DFT results

## half-Heusler TiCoSb
vdW-DF-cx results
rigidity modulus μ of the isotropic aggregate: 80.2 GPa
effective isotropic Young modulus Y: 205 GPa
ν_iso: 0.279
elastic tensor component C11: 282 GPa
elastic tensor component C12: 90.9 GPa
elastic tensor component C13: 90.9 GPa
measured: Young's modulus = 196 GPa (half-Heusler, polycrystal, PEM)

## T′-phase Nd2CuO4
HSEsol results
remark: 4f levels left out
theoretical energy gap: 2.25 eV

## GaF3 in R-3c, on the r2SCAN structure
QSGW results
theoretical energy gap: 12.49 eV
measured: band gap = 9.8 eV

## GdRh2 in Fd-3m
DFT-r2SCAN results
spin moment at the Gd site: 7.13 μ_B